With MEAM (force field), we obtain for the (1 1 0) surface plane of tetragonal Pt₄Fe (space group I4/m, tetragonal) (13.0 Å film) a specific surface energy of 2.67 J m⁻².
With r²SCAN, we obtain for a neutral Ta-on-Ti antisite in Ti2Ta4Nb (space group P-1) (35-atom cell) an average outward relaxation of the first-neighbor shell around the defect of 0.001 angstrom and a maximum host-atom displacement of 0.046 angstrom.